{"compound": "Ca12PbO13", "space_group": "I4/m", "method": "hybrid DFT (HSE06)", "net magnetization [μ_B/atom]": 0.00}
{"compound": "Cd6Te5S", "space_group": "P-421m", "method": "r²SCAN+rVV10", "net magnetization [μ_B/atom]": 0.00}
{"compound": "MgMnW3N5", "space_group": "P3m1", "method": "DFT (r2SCAN)", "net magnetization [μ_B/atom]": 0.00}
{"compound": "yttrium orthoniobate", "space_group": "I41/amd", "method": "DFT (r2SCAN)", "net magnetization [μ_B/atom]": 0.00}
{"compound": "InSbSe", "space_group": "P3m1", "method": "r²SCAN+rVV10", "net magnetization [μ_B/atom]": 0.00}
{"compound": "SrLaSc3RuSn2", "space_group": "P4mm", "method": "DFT (r2SCAN)", "remark": "the magnetic order is undecided", "net magnetization [μ_B/atom]": 0.10}
{"compound": "CuMg4O5", "space_group": "Pnnm", "method": "hybrid DFT (HSE06)", "net magnetization [μ_B/atom]": 0.00}
{"compound": "InGa2AlO6", "space_group": "C2/c", "method": "r²SCAN+rVV10", "net magnetization [μ_B/atom]": 0.00}
{"compound": "BaCd3S4", "space_group": "P3121", "method": "r²SCAN+rVV10", "net magnetization [μ_B/atom]": 0.00}
{"compound": "MgZn4Se5", "space_group": "Imm2", "method": "DFT (r2SCAN)", "net magnetization [μ_B/atom]": 0.00}
{"compound": "TiWN2", "space_group": "Pnma", "method": "DFT (r2SCAN)", "net magnetization [μ_B/atom]": 0.00}
{"compound": "Zn2PbSi6As8", "space_group": "P4332", "method": "DFT (r2SCAN)", "net magnetization [μ_B/atom]": 0.00}
{"compound": "Ag13CuIn7Ga7O28", "space_group": "P3", "method": "r²SCANh", "net magnetization [μ_B/atom]": 0.00}
{"compound": "KMgBO3", "space_group": "P213", "method": "HSEsol", "net magnetization [μ_B/atom]": 0.00}
{"compound": "Li6AlTa24Se49", "space_group": "C2/m", "method": "r²SCAN+D4", "net magnetization [μ_B/atom]": 0.00}
{"compound": "GaZr2TaO8", "space_group": "I-4", "method": "DFT (r2SCAN)", "net magnetization [μ_B/atom]": 0.00}
{"compound": "La7Al4Ge6", "space_group": "Cmmm", "method": "DFT (r2SCAN)", "net magnetization [μ_B/atom]": 0.00}
{"compound": "Ba3AgTeO6Cl", "space_group": "P21/m", "method": "DFT (r2SCAN)", "net magnetization [μ_B/atom]": 0.00}
{"compound": "Ga4Cr5Se12", "space_group": "P2/m", "method": "r²SCAN+rVV10", "remark": "the magnetic order is undecided", "net magnetization [μ_B/atom]": 0.85}
{"compound": "Ca7MnTaW7O32", "space_group": "P1", "method": "r²SCAN+U+rVV10", "remark": "the magnetic order is undecided", "net magnetization [μ_B/atom]": 0.08}
{"compound": "Rb2BeSiS4", "space_group": "C2/c", "method": "DFT (r2SCAN)", "net magnetization [μ_B/atom]": 0.00}
{"compound": "Y2Th4SnSe12", "space_group": "C2/m", "method": "r²SCAN+rVV10", "net magnetization [μ_B/atom]": 0.00}
{"compound": "Y9Bi2RuSe6", "space_group": "R-3", "method": "r²SCAN+rVV10", "net magnetization [μ_B/atom]": 0.00}
{"compound": "Ba5(BO3)3Br", "space_group": "P21", "method": "r²SCAN+rVV10", "net magnetization [μ_B/atom]": 0.00}